Simulation summary

Al on Hf's site next to Al on Hf's site in HfO2 in Pca21 (charge -1, spin 1/2, about C1 symmetry, nucleus: O with 1 Al at 1.86 Å and 1 Hf at 2.20 Å, with the most spin) was studied in PBEsol on HSE06 geometries (remark: this charge is never the stable one; the electron may be partly the host's own), where its ¹⁷O isotropic hyperfine coupling constant equals -28.5 MHz, its A_dip(¹⁷O) (A∥ = A_iso + 2A_dip) equals -91.9 MHz, its electric quadrupole interaction constant eQV_zz/h of O-17 equals -9.14 MHz and its Voronoi spin population of the atom equals 0.599 electrons.